gaseous SiBrI, name: bromoiodosilylene by ωB97M-V//ωB97X-D3(BJ) -> ionisation energy (vertical) 9.26 eV, adiabatic ionization potential 8.99 eV
gaseous BeI2, name: beryllium diiodide by CCSD(T)//ωB97X-D3(BJ) (remark: not checked against measurements) -> ionisation energy (vertical) 9.89 eV, adiabatic ionization potential 9.85 eV, adiabatic electron affinity 0.68 eV, anion VDE 1.66 eV
gaseous HC3N, name: cyanoacetylene by ωB97M-V//ωB97X-D3(BJ) -> ionisation energy (vertical) 11.55 eV, adiabatic ionization potential 11.38 eV, adiabatic electron affinity 0.14 eV
gaseous AsCl2(NHMe), name: dichloro(methylamino)arsine by PBE0-D3(BJ)//ωB97X-D3(BJ) (remark: not checked against measurements) -> ionisation energy (vertical) 9.61 eV, adiabatic electron affinity 1.44 eV, anion VDE 2.93 eV
gaseous HfCp2Br2, name: dibromobis(cyclopentadienyl)hafnium by B2GP-PLYP-D3(BJ)//ωB97X-D3(BJ) (remark: not checked against measurements) -> ionisation energy (vertical) 8.39 eV, adiabatic ionization potential 8.23 eV, EA_vert 0.30 eV, adiabatic electron affinity 0.72 eV, anion VDE 0.98 eV
gaseous ReO2F3, name: trifluorodioxorhenium by r2SCAN-D4//ωB97X-D3(BJ) (remark: not checked against measurements) -> ionisation energy (vertical) 13.15 eV, adiabatic ionization potential 12.53 eV, EA_vert 2.21 eV, adiabatic electron affinity 2.78 eV, anion VDE 3.30 eV
gaseous CFBr3, name: tribromofluoromethane by r2SCAN-D4//ωB97X-D3(BJ) (remark: this method's mean absolute error is over its lab check's limit) -> ionisation energy (vertical) 10.00 eV
gaseous S2, name: disulfur by r2SCAN-D4//ωB97X-D3(BJ) (remark: not checked against measurements) -> ionisation energy (vertical) 9.62 eV, EA_vert 1.30 eV, anion VDE 1.62 eV